First-principles data

When Hf substituting for Co in Co (Fm-3m) (1 in 27) is calculated with WC, the electronic DOS in a window of about ±0.4 eV centered on the Fermi energy is 1.206 states/eV per atom, the spin polarisation in the vicinity of the Fermi level is -60.84 %, the total spin magnetic moment of the cell is 39.23 Bohr magnetons and the largest atomic spin magnetic moment is 1.648 Bohr magnetons. When Rh<sub>3</sub>IrCa<sub>2</sub> (R-3m) is calculated with HSE06, the electronic DOS in a window of about ±0.4 eV centered on the Fermi energy is 0.525 states/eV per atom. We ran LDA on Hf6VSb2 (P-62m) and found that its electronic DOS in a window of about ±0.4 eV centered on the Fermi energy is 0.773 states/eV per atom. When Al incorporated on the In sublattice (Al<sub>In</sub>) (site 2 of 5) in In<sub>5</sub>Ag<sub>9</sub> (P3m1) (doped with 20% aluminum) is calculated with r2SCAN, the electronic DOS in a window of about ±0.4 eV centered on the Fermi energy is 0.303 states/eV per atom. When the neutral Y vacancy (V<sub>Y</sub>) in Pt<sub>2</sub>YBaP<sub>2</sub> (P-3m1) (supercell of 24 atoms) is calculated with PBEsol, the electronic DOS in a window of about ±0.4 eV centered on the Fermi energy is 0.543 states/eV per atom. We ran HSE06 on Zn incorporated on the Ni sublattice (Zn<sub>Ni</sub>) (4-fold site) in Ni<sub>3</sub>PtSr<sub>2</sub>Ge<sub>4</sub> (C222) (1/9 substitution) and found that its electronic DOS in a window of about ±0.4 eV centered on the Fermi energy is 0.383 states/eV per atom. We ran LDA on CoSrSi (P4/nmm) and found that its electronic DOS in a window of about ±0.4 eV centered on the Fermi energy is 0.651 states/eV per atom. We ran r2SCAN+SOC on Pt incorporated on the Si sublattice (Pt<sub>Si</sub>) in Nb<sub>5</sub>Si<sub>3</sub> (P6<sub>3</sub>/mcm) (doped with 16.7% platinum) and found that its electronic DOS in a window of about ±0.4 eV centered on the Fermi energy is 0.612 states/eV per atom. We ran PBEsol on Cl incorporated on the Se sublattice (Cl<sub>Se</sub>) in CoTi<sub>3</sub>Zr<sub>3</sub>Se<sub>2</sub> (P-62m) (doped with 8.33% chlorine) and found that its electronic DOS in a window of about ±0.4 eV centered on the Fermi energy is 0.813 states/eV per atom. We ran vdW-DF3-opt1 on AlAuCa (P31m) and found that its electronic DOS in a window of about ±0.4 eV centered on the Fermi energy is 0.543 states/eV per atom. When InZn<sub>2</sub>Mg<sub>5</sub> (Fmmm) is calculated with LDA, the electronic DOS in a window of about ±0.4 eV centered on the Fermi energy is 0.378 states/eV per atom. We ran HSE06 on a neutral In vacancy in ScZr2InN (P4/mmm) (30-atom cell) and found that its electronic DOS in a window of about ±0.4 eV centered on the Fermi energy is 0.472 states/eV per atom.